Simulation summary

At the DFT (PBEsol) level, CoBi2FeO6 (space group C2/m) (remark: doubtful) shows a largest spin moment on one atom of 2.656 μB. At the BLYP level, CrFe3O6 (space group R3, No. 146) shows a largest spin moment on one atom of 3.753 μB.